First-principles data

formula, system, method, remark, onset of the O K-edge absorption (where the cross-section reaches 0.25 Mb) [eV], centroid of the O K-edge absorption (over 528 to 548 eV) [eV], peak energy of the O K-edge absorption (1st of 3 peaks) [eV], peak energy of the O K-edge absorption (2nd of 3 peaks) [eV], peak energy of the O K-edge absorption (3rd of 3 peaks) [eV]
InGaZnO₄ in the amorphous phase, "O atom (neighbours Zn at 1.89 Å (which has 4 O), Zn at 1.91 Å (3 O), In at 2.07 Å (5 O); 2.46 Å from the defect) at an O vacancy (charge 0; the missing O was bonded to 1 In, 1 Ga and 1 Zn; nearest metals In at 1.4 Å, Ga at 1.6 Å, Zn at 2.3 Å, Zn at 2.8 Å and Zn at 3.0 Å), 1 eV smearing, energy calibration from the experimental ZnO peak position", LAK with a full core hole on r²SCAN geometries, such values missed their lab check; a learned potential made the glass, 531.67, 538.40, 533.2, 535.5, 539.6